At the LAK with a full core hole on r2SCAN geometries level, an O atom (neighbours Ga at 1.87 Å (which has 4 O), Zn at 2.01 Å (4 O), In at 2.09 Å (5 O); 2.37 Å from the defect) at an O vacancy (charge +2; the missing O was bonded to 2 In and 1 Zn; nearest metals Zn at 2.1 Å, In at 2.4 Å, In at 2.4 Å, Zn at 3.0 Å and In at 3.3 Å) in amorphous In-Ga-Zn oxide (In:Ga:Zn = 5:1:6) (1 eV broadening, energy scale calibrated to ZnO's measured peak) (remark: such values missed their lab check; a learned potential made the glass; includes a lasting rearrangement of the glass) shows an onset of the O K-edge absorption (where the cross-section reaches 0.25 Mb) of 531.53 eV, a centroid of the O K-edge absorption (over 528 to 548 eV) of 538.42 eV, a peak energy of the O K-edge absorption (1st of 3 peaks) of 532.6 eV, a peak energy of the O K-edge absorption (2nd of 3 peaks) of 537.3 eV and a peak energy of the O K-edge absorption (3rd of 3 peaks) of 544.4 eV.
According to LAK with a full core hole on r2SCAN geometries, an O atom (neighbours Ga at 1.83 Å (which has 4 O), Zn at 1.92 Å (4 O), Zn at 1.92 Å (4 O); 3.5 Å from the defect) at an O vacancy (charge 0; the missing O was bonded to 2 In and 1 Ga; nearest metals Ga at 1.6 Å, In at 1.7 Å, In at 2.2 Å, Zn at 2.7 Å and Ga at 2.7 Å) in amorphous 1:3:2 indium-gallium-zinc oxide (convolved with a 1 eV broadening function, energies calibrated on the observed peak of ZnO) (remark: such values missed their lab check; a learned potential made the glass) has an onset of the O K-edge absorption (where the cross-section reaches 0.25 Mb) of 532.24 eV, a centroid of the O K-edge absorption (over 528 to 548 eV) of 538.69 eV, a peak energy of the O K-edge absorption (1st of 4 peaks) of 534.6 eV, a peak energy of the O K-edge absorption (2nd of 4 peaks) of 536.4 eV, a peak energy of the O K-edge absorption (3rd of 4 peaks) of 541.9 eV and a peak energy of the O K-edge absorption (4th of 4 peaks) of 545.1 eV.
At the r2SCAN with half a core hole level, an O atom (neighbours Ga at 1.80 Å (which has 4 O), Ga at 1.85 Å (4 O), In at 2.24 Å (6 O)) in non-crystalline InGaZnO4 formed by cooling at 270 kelvin per picosecond (no defects, quench #2, broadening = 1 eV, energy calibrated to expt. ZnO peak) (remark: such values missed their lab check; a learned potential made the glass) shows an onset of the O K-edge absorption (where the cross-section reaches 0.25 Mb) of 532.58 eV, a centroid of the O K-edge absorption (over 528 to 548 eV) of 538.94 eV, a peak energy of the O K-edge absorption (1st of 2 peaks) of 535.1 eV and a peak energy of the O K-edge absorption (2nd of 2 peaks) of 540.9 eV.
At the r2SCAN with half a core hole level, an O atom (neighbours Ga at 1.82 Å (which has 4 O), In at 2.13 Å (6 O), In at 2.28 Å (6 O)) in amorphous indium gallium oxide with an atomic In:Ga ratio of 3:1 (no defects, quench #3, broadening = 1 eV, energy calibrated to expt. ZnO peak) (remark: such values missed their lab check; a learned potential made the glass) shows an onset of the O K-edge absorption (where the cross-section reaches 0.25 Mb) of 531.85 eV, a centroid of the O K-edge absorption (over 528 to 548 eV) of 538.68 eV, a peak energy of the O K-edge absorption (1st of 2 peaks) of 533.9 eV and a peak energy of the O K-edge absorption (2nd of 2 peaks) of 538.1 eV.